DFT results

compound, space group, method, MLFF Reuss bound on the bulk modulus at T = 300 K [GPa]
HfWCo, Imma, "a learned potential, Reuss's bound at 300 K, on a structure that the potential relaxed and DFT didn't", 194.4
triclinic magnesium titanium tantalum oxide (Mg2TiTaO6), P1, "a learned potential, Reuss's bound at 300 K, on a structure that the potential relaxed and DFT didn't", 161.2
MoBO3, R-3c, "a learned potential, Reuss's bound at 300 K, on a structure that the potential relaxed and DFT didn't", 188.9
cubic Sc8CAs6, Fm-3m, "a learned potential, Reuss's bound at 300 K, on a structure that the potential relaxed and DFT didn't", 84.4